HfN (hafnium mononitride) (Fm-3m), substitutional Y impurity at the Hf site, chemical potentials bounded by the elemental phases or spontaneous vacancy formation, competing compounds not considered by RPBE on r2SCAN geometries (remark: not checked against measurements) → heat of solution of bulk yttrium at the Hf-rich limit -0.49 eV, heat of solution of bulk yttrium at the N-rich limit -1.25 eV
IrSi (Pnma), Ca on Si's site, rich limits set by the pure elements or spontaneous vacancies, ignoring other compounds by r2SCAN (remark: not checked against measurements; may not be converged with the cell's size) → heat of solution of bulk calcium at the Ir-rich limit 1.29 eV, heat of solution of bulk calcium at the Si-rich limit 2.75 eV
interstitial Y in amorphous SiOCN containing 11% H, net charge 0, mean of per-cell minimum-energy sites by r2SCAN+rVV10 on r2SCAN geometries (remark: not checked against measurements; the glass is a bond-switching model; charge or spin leaves the guest in some cells) → dissolution energy relative to bulk Y -0.53 eV, solution energy referenced to the isolated Y atom -4.86 eV
Ti5Si3 (P63/mcm), interstitial B, most stable site, B next to 6 Ti, B taken from B2H6 with release of H2 by PBEsol on rescaled r2SCAN geometries (remark: not checked against measurements) → solution energy E_sol excluding zero-point energy -1.06 eV, impurity solution energy after r2SCAN zero-point correction -1.39 eV
MoN (molybdenum mononitride) (Pnma), substitutional Os impurity at the Mo site, chemical potentials bounded by the elemental phases or spontaneous vacancy formation, competing compounds not considered by r2SCAN (remark: not checked against measurements; the perfect host can distort, which makes this less sure) → heat of solution of bulk osmium at the Mo-rich limit 2.57 eV, heat of solution of bulk osmium at the N-rich limit 1.54 eV
HfB2 (P6/mmm), Mg on Hf's site, rich limits set by the pure elements or spontaneous vacancies, ignoring other compounds by optB86b-vdW on r2SCAN geometries (remark: not checked against measurements; may not be converged with the cell's size) → heat of solution of bulk magnesium at the Hf-rich limit 2.60 eV, heat of solution of bulk magnesium at the B-rich limit -0.52 eV
Nb4N3 (I4/mmm), substitutional Mn impurity at the Nb site, lowest-energy inequivalent site, rich limits bounded by the elemental phases or spontaneous vacancy formation, competing compounds not considered by RPBE on r2SCAN geometries (remark: not checked against measurements) → heat of solution of bulk manganese at the Nb-rich limit 1.43 eV, heat of solution of bulk manganese at the N-rich limit 0.06 eV
an extra Ti atom in amorphous HfSiO4, charge +3, Fermi level at mid-gap, mean over cells' lowest sites by DD-PBE0 on r2SCAN geometries (remark: not checked against measurements; a learned potential made the glass) → solution energy referenced to the isolated Ti atom -7.15 eV
WSi2 (tungsten disilicide) (I4/mmm), F interstitial, ground-state site, F source gas: F2 by r2SCAN+rVV10 on rescaled r2SCAN geometries (remark: not checked against measurements) → solution energy E_sol excluding zero-point energy 2.81 eV, impurity solution energy after r2SCAN zero-point correction 2.86 eV
non-crystalline SiO2 of normal mass density from a bond-switching simulation, one Cl2 molecule, deepest energy well in a single cell, centered 3.42 Å from the closest atom of the undisturbed matrix, with a closest contact of 3.04 Å between Cl and O by r2SCAN+rVV10 (remark: not checked against measurements; the glass is a bond-switching model) → solution energy (relative to the free gas, negative if bound) -0.58 eV, ZPE term in the dissolution energy 0.01 eV
excess Rh atom in non-crystalline ZrO2, charge +1, Fermi level at the gap centre, ⟨lowest-energy site⟩ averaged over the simulation cells by DD-PBE0 on r2SCAN geometries (remark: not checked against measurements; a learned potential made the glass) → solution energy referenced to the isolated Rh atom -3.45 eV
NiSi (nickel monosilicide) (Pnma), substitutional Rh impurity at the Ni site by RPBE on r2SCAN geometries (remark: not checked against measurements) → solution energy of Rh relative to bulk Rh and bulk Ni -0.64 eV
NbC (niobium(IV) carbide) (Fm-3m), substitutional Sb impurity at the Nb site by RPBE on r2SCAN geometries (remark: not checked against measurements; the ideal crystal is unstable in this method) → solution energy of Sb relative to bulk Sb and bulk Nb 5.86 eV
a-TiSi2O6, one HCl molecule, deepest energy well in a single cell, centered 2.96 Å from the closest atom of the undisturbed matrix, with a closest contact of 1.66 Å between H and O by r2SCAN on r2SCAN+rVV10 geometries (remark: not checked against measurements; a learned potential made the glass; for the intact gas, which may also react with the glass) → solution energy (relative to the free gas, negative if bound) -0.29 eV
TaC (tantalum monocarbide) (Fm-3m), Ar interstitial, minimum-energy configuration, Ar dissolved from the elemental gas by PBEsol on rescaled r2SCAN geometries (remark: not checked against measurements; the small cell strains the interstitial, raising its energy) → solution energy E_sol excluding zero-point energy 13.93 eV, impurity solution energy after r2SCAN zero-point correction 13.98 eV
Ni2Si (dinickel silicide) (Pnma), substitutional K impurity at the Si site by optB86b-vdW on r2SCAN geometries (remark: not checked against measurements) → solution energy of K relative to bulk K and bulk Si 5.58 eV